Computed values

Calculations on the band of the Si-N stretch of NH2 bonded to Hf and Si (mixed with the motion of the slab's own bonds; 2 modes per cell) at the reacting site after the step N-H* + HfCl4 → N-HfCl3* + HCl on α-cristobalite SiO₂(101) slab bearing 4.9 NH₂ per square nanometer of surface (1.6 nm² cell) with rev-vdW-DF2 (remark: not checked against measurements; one of several forms of this termination; the product may have lower forms) yield an infrared band strength per cell for out-of-plane polarisation of 74 km/mol.

With rev-vdW-DF2, we obtain for the AlH₂Br adsorbate on Mo(110) (remark: some starts fell apart, so it may be short-lived) a ΔZPE_ads of 0.04 eV, a net adsorbate charge (Bader partitioning of the electron density) of -0.28 e, a change in work function due to adsorption of one adsorbate per 1.12 nm² of 0.41 eV and a maximum harmonic vibrational wavenumber of the adsorbate of 1476 1/cm.

Calculations on off-center F on Al's site in Ru2Al3 (I4/mmm) (the 4e Al site) with r2SCAN (remark: not checked against measurements) yield a defect formation energy relative to the lowest-energy F site at the Ru-rich limit where a native defect becomes spontaneous of 0.05 eV, a defect formation energy relative to the lowest-energy F site at the Al-rich limit where a native defect becomes spontaneous of 3.51 eV and a formation energy above that of the most favorable F site, for chemical potentials at the middle of their allowed range of 1.73 eV.

With r²SCAN+rVV10//rev-vdW-DF2, we obtain for the reaction Rh(CH₂CHCHCH₂)* + O* → Rh(CH₂CHCCH₂)* + OH* on the Rh(211) surface (remark: this method puts whole depositions too far uphill; the slab's lower magnetic state isn't used) a reaction energy E_rxn, non-interacting separate adsorbates of -0.05 eV.

Calculations on orthorhombic Lu₂NiSn₆ (Cmmm, No. 65) (r2SCAN structure, axes a < c < b) with r²SCAN with spin–orbit coupling + Boltzmann transport with a constant mean free path (remark: not checked against measurements) yield a three-axis-averaged transverse orbital Δρ/ρ(0) at Bℓ = 100 T nm (ℓ the mean free path) of 2.6 %, a three-axis-averaged transverse orbital Δρ/ρ(0) at Bℓ = 1000 T nm (ℓ the mean free path) of 76 %, a relative resistivity change from orbital motion in a longitudinal magnetic field, averaged over three axes at Bℓ = 100 T nm of 1.2 % and a relative resistivity change from orbital motion in a longitudinal magnetic field, averaged over three axes at Bℓ = 1000 T nm of 21 %.

With ωB97X-D3(BJ), we obtain for gaseous CoH(CO)4⁻ (doublet, rearranged, anion of: tetracarbonylhydridocobalt) a zero-point energy of 1.085 eV.

With rev-vdW-DF2, we obtain for the band of the Si-H stretch of SiH bonded to three Si (the higher in wavenumber of 2 such; one mode per cell) at the reacting site after the step Si-H* + SiMe3(NMe2) → Si-SiMe3* + HNMe2 on Si(110), with one H on each top Si atom (1.3 nm² cell) (remark: the product may have lower forms) a harmonic vibrational frequency of 2151 1/cm.

With HSE06 on r²SCAN+rVV10 geometries, we obtain for polar orthorhombic (Pca21) Hf0.5Zr0.5O2 with Si on 6.25% of the cation sites ((001) film at -3% biaxial strain, one quasi-random Hf15Zr15Si2O64 cell, uniform polarization reversal with oxygen crossing the cation planes, through Pbcm) a theoretical VBM–CBM gap (at the transition state) of 5.44 eV.

With r²SCAN+rVV10, we obtain for a free-standing (100) film of 8 cation layers cut from tetragonal (P42/nmc) ZrO2 (indexed on a 3.6 × 3.6 × 5.2 Å cell, at -1.5% biaxial strain, bare) (remark: not checked against measurements; the film left that phase as it relaxed, and what it became depends on the search) a (E_slab − N·E_bulk)/(2A), with E_bulk at the same strain as the slab of 1.593 J/m2, a total energy referenced to the zero-strain bulk monoclinic phase (space group P21/c) of 527.0 meV per cation and an absolute difference in E_vac between the top and bottom surfaces of 0.00 eV.

Calculations on interstitial Ir in beta-silicon nitride (net spin 1 μB at charge 0 and 0 μB at charge -1) with HSE06 (remark: such energies were too low in their lab check) yield a vertical optical emission energy, conduction band to defect, charge 0 before capture of 1.08 eV, a vertical excitation energy from the defect level to the CBM, initial charge state -1 of 4.00 eV, a vertical emission energy for radiative capture of a hole by the defect in charge state -1 of 1.76 eV and an E_opt (vertical), hole photoionization to the valence band from charge 0 of 4.68 eV.

With r²SCAN+rVV10//rev-vdW-DF2, we obtain for C₂H₄_ads → CH₂CH_ads + H_ads on aluminum-terminated Al₃Ti(110) (remark: the same calculation in rev-vdW-DF2 missed its lab check) an activation energy (E_a) relative to the adsorbed reactant state of 0.86 eV and a transition-state energy relative to the gas-phase reactant of 0.34 eV.

With r2SCAN, we obtain for an O atom (bonded to 2 In and 1 Ga; 3.22 Å from the defect) at interstitial H (charge +1; as a hydroxyl; nearest metals Zn at 2.2 Å, In at 2.5 Å, In at 2.6 Å, Ga at 2.6 Å and In at 2.7 Å) in amorphous InGaZnO₄ (a-InGaZnO₄) (remark: such values missed their lab check; a learned potential made the glass) a ¹⁷O quadrupole coupling constant (C_Q) of 4.40 MHz and a quadrupolar asymmetry of 0.70.

Calculations on the breaking of the Si-O bond in a cluster model of SiO₂, SiF₃-OSi(OH)₃, on reaction with HF₂⁻ in the aqueous phase (3 further explicit waters, etchant at 1 mol/L, associative path) with ωB97M-V/SMD//B3LYP-D4 (remark: this method missed its lab check) yield an IM3 adduct electronic energy (vs. free reactants) of -131.2 kJ/mol, an electronic energy of the fourth transition state (Si–O bond breaking) with respect to the isolated reactants of -107.8 kJ/mol and an electronic energy change from the isolated reactants to the product complex of -141.1 kJ/mol.

With LAK with a full core hole on r²SCAN geometries, we obtain for an O atom (of a hydroxyl; neighbours In at 2.18 Å (which has 5 O), In at 2.19 Å (5 O); H at 0.982 Å; 0.98 Å from the defect) at interstitial H (charge +1; as a hydroxyl; nearest metals In at 2.6 Å, In at 2.6 Å, In at 3.0 Å, In at 3.1 Å and In at 3.2 Å) in a-In–Ga–Zn–O with cation ratio In:Ga:Zn = 10:1:1 (1 eV broadening, energy scale calibrated to ZnO's measured peak) (remark: such values missed their lab check; a learned potential made the glass; includes a lasting rearrangement of the glass) a X-ray absorption onset E_onset at the O K edge (0.25 Mb criterion) of 532.92 eV, a center of gravity of the O K-edge absorption from 528 to 548 eV of 539.13 eV, an E_peak (O K-edge XAS, peak 1 of 2) of 536.8 eV and an E_peak (O K-edge XAS, 2nd of 2 peaks) of 539.2 eV.

With HSE06, we obtain for the C-vacancy pair (C_N–V_Al) in aluminum nitride (charge -1, spin 1/2, about Cs symmetry, nucleus: C with 3 Al at 1.93 to 1.94 Å, part of the defect, 3.4 Å from the atom with the most spin) (remark: this charge is never the stable one) a ¹³C isotropic hyperfine parameter a_iso of 1.34 MHz, a ¹³C anisotropic hyperfine parameter b (A∥ = a + 2b) of -4.73 MHz, a spin density integrated over the atom's Voronoi cell of -0.028 electrons and a p-orbital spin population in the atom's PAW sphere of -0.008 electrons.

With ωB97M-V/SMD//B3LYP-D4, we obtain for the first transition state in the aqueous cleavage of the Si-O bond of Si(OH)2(O⁻)-OSiH3 (a cluster model of SiO2 in an alkali) by HF2⁻ (3 further explicit waters, etchant at 1 mol/L, associative path; at this point: Si-F forms) (remark: continuum solvation is poor at so high a charge) a WBI of the Si–O bond to the leaving group of 0.63, an IAO charge on the central Si atom of 1.90 e, a charge of the departing O atom in the intrinsic atomic orbital basis of -1.04 e and a Wiberg bond index (WBI) for the incipient Si–F bond of 0.22.